Simulation summary

- bare Si(100), with buckled dimers (p(2×2)), C atom (bonded to 3 H and C; C-C 1.51 Å) of intact adsorbed AlEt3, coverage 0.85 per nm²: r2SCAN+rVV10 (remark: at best metastable, as a reacted form is lower) C-H bond length (min) 1.09 Å, longest C-H bond distance 1.14 Å, height h above the top non-H atom of the adsorbate-free slab 2.3 Å
- O/TiN(111) (1 ML in bulk-continuation N sites, 1/3 of the O present as OH), surface O atom (bonded to 3 Ti, and to Al of the adsorbate; 0.1 Å above the adsorbate-free surface's top heavy atom) beside intact adsorbed AlMe2Cl, coverage 1.08 per nm²: r2SCAN on r2SCAN+rVV10 geometries (remark: an idealized termination) O Bader charge (ground state) -1.44 e, Bader atomic charge q(O) in the core-hole final state, hole charge counted -0.91 e
- surface reaction Co(CH2CHCH2)(CO)2_ads → Co(CO)2_ads + CH2CHCH2_ads over Co(0001): harmonic transition-state theory on r2SCAN+rVV10//rev-vdW-DF2 (remark: the same calculation in rev-vdW-DF2 missed its lab check on barriers; its magnetic state may differ from rev-vdW-DF2's) 200 °C forward rate constant, log10(k/s⁻¹) 9.3, 300 °C forward rate constant, log10(k/s⁻¹) 9.9, 400 °C forward rate constant, log10(k/s⁻¹) 10.3, log10 kb (s⁻¹ per site, unit coverages) at 300 °C 6.3
- α-cristobalite SiO2(101) with 4.9 single silanols per nm², Cl atom (in Cl3HHfInO2; bonded to Hf; accepting 2 H bonds from O) of the adsorbed product of the step In-O-H* + HfCl4 → In-O-HfCl3* + HCl (earlier: InMe3 binds at O-H and loses Me as CH4, then H2O replaces the grafted group's Me with OH, releasing CH4 (twice)), coverage 0.61 per nm²: r2SCAN on r2SCAN+rVV10 geometries (remark: the product may have lower forms) Cl Bader charge (ground state) -0.69 e, Bader atomic charge q(Cl) in the core-hole final state, hole charge counted 0.05 e, Bader electron gain ΔN of the adsorbate in response to core ionization (overestimates the transferred charge) 0.13
- SiO* → O* + Si* on Si-precovered Ru(0001) (15.7 Si atoms/nm²), 1.02 nm² cell: optB88-vdW//rev-vdW-DF2 (remark: the same calculation in rev-vdW-DF2 missed its lab check on clean surfaces' barriers; the layer is metastable; a lower path, on which other bonds change too, may exist; no saddle was found on the path) ΔE_max of the proposed path vs. adsorbed reactant 0.90 eV, energy of the highest point on the proposed reaction path with respect to the isolated adsorbed products 0.63 eV, energy of the highest point on the proposed path relative to the gas-phase reactant -1.73 eV, shift in the gas-referenced energy maximum of the proposed path relative to the clean surface 0.36 eV
- a-InGaZnO4 cooled at a rate of 270 × 10¹² K/s, O atom (bonded to 2 In and 1 Ga; to 2 In, 1 Ga and 1 Zn without the defect; 3.29 Å from the defect) at an O vacancy (charge 0; the missing O was bonded to 1 In, 1 Ga and 1 Zn; nearest metals Zn at 1.3 Å, Ga at 2.0 Å, In at 2.4 Å, Ga at 3.2 Å and Ga at 3.5 Å): DFT-r2SCAN (remark: such values missed their lab check; a learned potential made the glass) ¹⁷O C_Q -3.41 MHz, η (EFG) 0.58
- amorphous Si3N4 with 4.3 NH2 and 4.3 NH per nm², 1,2-ethanedithiol adsorbed, 1.16 nm² cell: HSE06-D3(BJ)//r2SCAN+rVV10 (remark: not checked against measurements; one patch of a glass that a learned potential made; the slab has a lower form) molecular ΔE_ads (negative for binding) -0.92 eV
- H-covered Mo(110) at a coverage of 21.5 H atoms/nm², starting from the clean surface, reaction H(g) → H(surface), 0.84 nm² cell: r2SCAN+rVV10 (remark: this method missed its lab check) average reaction energy from zero to this coverage -2.88 eV